Simulation summary

Q: What does HSE06 hybrid DFT give for Li2LuYO4 (space group Pc)?
A: The V/N is 10.7 Å³ per atom.

Task: estimate the r2SCAN meta-GGA result for YHfTaO6 (space group Cc).
Answer: E_f -3.60 eV atom⁻¹

Q: What does r2SCAN+U give for Mn3HF5 (space group Pmn21) (remark: the magnetic order is undecided)?
A: The total magnetic moment per atom is 0.00 μB per atom.

Task: estimate the r2SCAN meta-GGA result for CaTmNiGe3 (space group P6/mmm) (no spin).
Answer: V/N 19.9 Å³ per atom

Task: estimate the r2SCAN+U, with Eu²⁺ and U = 5 eV result for Eu2GeO4 (space group I4/mmm).
Answer: lowest-lying empty 4f level position calculated with r2SCAN + Hubbard U 12.8 eV and top of the occupied 4f states (r2SCAN+U) 2.3 eV

Task: estimate the r2SCAN+U result for Sr7Ti2O14P4 (space group C2/m) (no spin).
Answer: calculated minimum direct energy gap 1.24 eV

Task: estimate the r2SCAN meta-GGA result for V2Mo3Zn8Al7 (space group I4/mmm).
Answer: shear modulus of elasticity 95 GPa and Young's modulus (Y) 232 GPa

Task: estimate the DFT (PBE) result for LiMnFeGe (space group F-43m).
Answer: E_f -0.10 eV atom⁻¹